Simulation summary

According to DFT (r2SCAN), ordered Mg0.5Zn0.5O (R-3m) has a hole effective mass (harmonic mean over directions) of 1.116 mₑ.
At the DFT (r2SCAN) level, KGaF4 (I-4m2) shows a hole effective mass (harmonic mean over directions) of 4.186 mₑ.
According to DFT-PBEsol, CSiO4 (P21) has a hole effective mass (harmonic mean over directions) of 2.591 mₑ, a G_Hill of 67.03 GPa and a Hill-averaged Young's modulus of 145.8 GPa.
At the r2SCAN+rVV10 level, B4GaN5 (R3m) shows a hole effective mass (harmonic mean over directions) of 0.880 mₑ.
At the r2SCAN+rVV10 level, PbMgSe2 (Cm) shows a hole effective mass (harmonic mean over directions) of 0.183 mₑ.
According to DFT (r2SCAN), KRbSe3 (Cmc2_1) has a hole effective mass (harmonic mean over directions) of 1.892 mₑ.
According to GLLB-SC, ordered Mg0.5Zn0.5Se (R3m) has a hole effective mass (harmonic mean over directions) of 0.395 mₑ.
At the PBE+D3 level, ordered AlP0.5As0.5 (P3m1) (-4.5% biaxial strain in the (11-20) plane) shows a hole effective mass (harmonic mean over directions) of 0.389 mₑ, an elastic strain energy of 42.90 meV/atom and a half-trace of the in-plane stress tensor (compression negative) of -6.759 GPa.
At the DFT (r2SCAN) level, CuCoS2 (R-3m) shows a hole effective mass (harmonic mean over directions) of 0.932 mₑ.
At the DFT (LDA) level, HgI2NSb (Amm2) shows a hole effective mass (harmonic mean over directions) of 1.222 mₑ.
At the DFT-PBE level, SrHfO3 (Amm2) (remark: doubtful) shows a hole effective mass (harmonic mean over directions) of 1.334 mₑ.
According to vdW-DF-cx, K2NaCl3 (I4/mmm) (-3% biaxial strain in the (001) plane) has a hole effective mass (harmonic mean over directions) of 1.721 mₑ, an elastic strain energy of 9.155 meV/atom and a half-trace of the in-plane stress tensor (compression negative) of -1.862 GPa.